Simulation summary

Task: estimate the vdW-DF-C09 result for the monoclinic Al$_{8}$CoCu$_{2}$(001) surface [C2/m, no. 12] (slab thickness = 9.9 Å) (remark: doubtful: it includes the strain energy of another functional's geometry).
Answer: surface energy per unit area 1.40 J/m2

Q: What does optB88-vdW give for the (10-10) surface of Ca3AuIn3Ge2 [P-62m] (19.0 Å film) (remark: doubtful: it includes the strain energy of another functional's geometry)?
A: The surface energy per unit area is 0.87 J/m2.

Q: What does r²SCAN+SOC give for the tetragonal InPt$_{2}$Ti$_{2}$(100) surface [P4/mbm, no. 127] (slab thickness = 7.4 Å)?
A: The surface energy per unit area is 1.98 J/m2.

Task: estimate the GGA-PBEsol result for the hexagonal AlCCrZr(11$\bar{2}$0) surface [P$\bar{6}$m2, no. 187] (slab thickness = 7.7 Å).
Answer: surface energy per unit area 1.97 J/m2

Task: estimate the HSE result for the orthorhombic AuCu$_{4}$(010) surface [Immm, no. 71] (slab thickness = 7.1 Å) (remark: doubtful: it includes the strain energy of another functional's geometry).
Answer: surface energy per unit area 1.29 J/m2
As measured, Cu0.8Au0.2 (alloy) has a mean surface energy of 1.16 J/m² (1123 K).

Task: estimate the MACE-MPA-0 (machine-learned potential) result for the tetragonal Hf$_{5}$NiRu$_{4}$(101) surface [P4/mmm, no. 123] (slab thickness = 12.5 Å) (remark: doubtful: the cells may differ in a second way, such as a distortion that only some of them made, so their differences needn't come from the stated change).
Answer: surface energy per unit area 2.48 J/m2

Task: estimate the PET-OMAD-S (machine-learned potential) result for the (110) surface of La4Pd2Sn5 [C2/m] (4.3 Å film).
Answer: surface energy per unit area 1.03 J/m2

Task: estimate the HSE result for the monoclinic GePdY$_{2}$(100) surface [P2$_{1}$/m, no. 11] (slab thickness = 10.8 Å) (remark: doubtful: it includes the strain energy of another functional's geometry).
Answer: surface energy per unit area 0.94 J/m2

Task: estimate the WC result for the tetragonal Au$_{5}$Sn$_{4}$(101) surface [I4/m, no. 87] (slab thickness = 11.3 Å) (remark: doubtful: it includes the strain energy of another functional's geometry).
Answer: surface energy per unit area 0.62 J/m2

Q: What does HSE give for the (10-10) surface of AgCuNiSn [R-3m] (3.8 Å film) (remark: doubtful: it includes the strain energy of another functional's geometry)?
A: The surface energy per unit area is 1.11 J/m2.

Q: What does r²SCAN give for the tetragonal AlCuGa(100) surface [P4/nmm, no. 129] (slab thickness = 16.3 Å)?
A: The surface energy per unit area is 1.25 J/m2.

Task: estimate the GGA-PBEsol result for the tetragonal CuMg$_{2}$Sc(100) surface [I4/mmm, no. 139] (slab thickness = 6.7 Å).
Answer: surface energy per unit area 1.13 J/m2

Q: What does HSE give for the (001) surface of Ti6CO2 [Pnnm] (13.3 Å film) (remark: doubtful: it includes the strain energy of another functional's geometry)?
A: The surface energy per unit area is 2.00 J/m2.

Task: estimate the GGA-PBEsol result for the monoclinic AlCu$_{3}$Pt$_{4}$(100) surface [C2/m, no. 12] (slab thickness = 9.9 Å).
Answer: surface energy per unit area 2.10 J/m2

Q: What does HSE give for the Zr2Pt2AlBi(110) surface [I-42d] (8.9 Å thick film) (remark: doubtful: it includes the strain energy of another functional's geometry)?
A: The surface energy per unit area is 1.75 J/m2.

Q: What does GAM give for the orthorhombic ordered CdS$_{0.4}$Te$_{0.6}$(100) surface [Imm2, no. 44] (slab thickness = 4.4 Å) (remark: doubtful: it includes the strain energy of another functional's geometry)?
A: The surface energy per unit area is 0.17 J/m2.

Task: estimate the MACE-MPA-0 (machine-learned potential) result for the Z-phase CrNNb(101) surface (slab thickness = 5.5 Å).
Answer: surface energy per unit area 2.65 J/m2

Q: What does PET-MAD-S 1.6 (machine-learned potential) give for the orthorhombic Ba$_{2}$PdSr(010) surface [Immm, no. 71] (slab thickness = 12.1 Å)?
A: The surface energy per unit area is 0.39 J/m2.

Task: estimate the GGA-PBEsol result for the (100) surface of Ta2PtPd4 [C2/m] (4.4 Å film).
Answer: surface energy per unit area 2.36 J/m2

Q: What does vdW-DF2 give for the tetragonal Cs$_{2}$Se$_{4}$TlV(100) surface [I$\bar{4}$2m, no. 121] (slab thickness = 12.7 Å) (remark: doubtful: it includes the strain energy of another functional's geometry)?
A: The surface energy per unit area is 0.24 J/m2.

Q: What does r²SCAN+D3(BJ)-ATM+SOC give for the tetragonal Au$_{5}$Pt$_{4}$(110) surface [I4/mmm, no. 139] (slab thickness = 18.1 Å) (remark: doubtful: it includes the strain energy of another functional's geometry)?
A: The surface energy per unit area is 2.05 J/m2.

Q: What does GGA-PBEsol give for the tetragonal Fe$_{3}$NiPt$_{2}$(110) surface [P4/mmm, no. 123] (slab thickness = 5.6 Å)?
A: The surface energy per unit area is 2.53 J/m2.

Task: estimate the GGA-PBEsol result for the tetragonal Fe$_{2}$Pt$_{3}$V(110) surface [P4/mmm, no. 123] (slab thickness = 7.6 Å) (remark: doubtful).
Answer: surface energy per unit area 2.69 J/m2

Task: estimate the GGA-PBEsol result for the trigonal CoPdSn$_{2}$(10$\bar{1}$0) surface [P$\bar{3}$m1, no. 164] (slab thickness = 3.4 Å).
Answer: surface energy per unit area 1.30 J/m2

Task: estimate the r²SCAN result for the orthorhombic AuBaSn(100) surface [Imm2, no. 44] (slab thickness = 4.9 Å).
Answer: surface energy per unit area 0.62 J/m2

Q: What does SevenNet-0 (machine-learned potential) give for the hexagonal AuMn$_{4}$N$_{2}$Ni(11$\bar{2}$0) surface [P$\bar{6}$m2, no. 187] (slab thickness = 5.6 Å)?
A: The surface energy per unit area is 1.01 J/m2.

Task: estimate the HSE03 result for the hexagonal Ni$_{3}$Sn(10$\bar{1}$0) surface (slab thickness = 4.5 Å) (remark: doubtful: it includes the strain energy of another functional's geometry).
Answer: surface energy per unit area 1.50 J/m2

Q: What does r²SCAN give for the (001) surface of Pd5Al2 [C2/c] (3.6 Å film)?
A: The surface energy per unit area is 1.67 J/m2.

Task: estimate the PET-OMat-S (machine-learned potential) result for the (001) facet of tetragonal aluminum phosphide (AlP) [P4$_{2}$/mnm, no. 136] (slab thickness = 7.8 Å).
Answer: surface energy per unit area 0.81 J/m2

Q: What does PET-MAD-S 1.6+D3(BJ) (machine-learned potential) give for the (11-20) surface of MgCdSSe [P3m1] (10.4 Å film)?
A: The surface energy per unit area is 0.58 J/m2.

Q: What does MACE-MPA-0 (machine-learned potential) give for the orthorhombic Sn$_{2}$SrTe$_{3}$(110) surface [Pmc2$_{1}$, no. 26] (slab thickness = 4.0 Å)?
A: The surface energy per unit area is 0.19 J/m2.

Q: What does GGA-PBEsol give for the tetragonal Mo$_{2}$Pd$_{3}$(110) surface [I4/mmm, no. 139] (slab thickness = 7.7 Å)?
A: The surface energy per unit area is 2.45 J/m2.